Simulation summary

| crystal | case | method | remark | bond cleavage energy at 0 K [eV] |
|---|---|---|---|---|
| W(PF3)2(g) dissociating to W(PF3)(g) and PF3(g) | - | B2GP-PLYP-D3(BJ)//ωB97X-D3(BJ) | not checked against measurements; a ground state's spin is unsure | 2.04 |
| gas-phase dissociation BMe2(OAc) → BMe2 + OAc | - | r2SCAN-D4//ωB97X-D3(BJ) | not checked against measurements | 5.22 |
| Ga(OAc)3(g) dissociating to Ga(OAc)2(g) and OAc(g) | - | r2SCAN-D4//ωB97X-D3(BJ) | not checked against measurements | 4.24 |
| gas-phase fragmentation of Sn(OAc) into atomic tin and OAc | - | CCSD(T)//ωB97X-D3(BJ) | not checked against measurements; an atom's spin-orbit lowering may be too small | 4.09 |
| dissociation of ClO3F into ClO3 and F in the gas phase | - | ωB97M-V//ωB97X-D3(BJ) | not checked against measurements | 2.74 |
| TiCl(OH)(g) dissociating to TiCl(g) and OH(g) | - | r2SCAN-D4//ωB97X-D3(BJ) | not checked against measurements | 5.17 |
| dissociation of ZrCl2I into ZrClI and Cl in the gas phase | - | ωB97M-V//ωB97X-D3(BJ) | not checked against measurements | 5.23 |
| splitting of BeCl(g) into atomic beryllium and atomic chlorine | - | B2GP-PLYP-D3(BJ)//ωB97X-D3(BJ) | not checked against measurements | 3.99 |
| the gas-phase dissociation InMe3(thf) → InMe3 + THF | thf: tetrahydrofuran | PBE0-D3(BJ)//ωB97X-D3(BJ) | not checked against measurements | 0.53 |
| dissociation of CHFI into CHF and I in the gas phase | - | B2GP-PLYP-D3(BJ)//ωB97X-D3(BJ) | not checked against measurements | 2.16 |
| dissociation of CHFClBr into CHFCl and Br in the gas phase | - | ωB97M-V//ωB97X-D3(BJ) | not checked against measurements | 2.70 |
| the gas-phase dissociation SnF2Br2 → SnF2Br + Br | - | r2SCAN-D4//ωB97X-D3(BJ) | not checked against measurements | 2.98 |
| gas-phase dissociation RuCp(CO) → RuCp + CO | - | r2SCAN-D4//ωB97X-D3(BJ) | not checked against measurements | 2.80 |
| gas-phase dissociation MgH(OiPr) → Mg(OiPr) + H | - | CCSD(T)//ωB97X-D3(BJ) | not checked against measurements | 2.96 |
| dissociation of NCO into CO and N in the gas phase | parent molecule: the neutral radical of the isocyanato ligand | ωB97M-V//ωB97X-D3(BJ) | not checked against measurements | 2.50 |
| dissociation of AlF2 into AlF and F in the gas phase | - | ωB97M-V//ωB97X-D3(BJ) | not checked against measurements | 4.30 |